{"formula": "CoPtNi3Cu2Al7", "sg": "Amm2", "xc": "vdW-DF2", "remark": "doubtful: it includes the strain energy of another functional's geometry", "alloy formation enthalpy from the Amm2 parent compounds Co2Ni3Cu2Al7 and Pt2Ni3Cu2Al7 [meV atom⁻¹]": 3.698}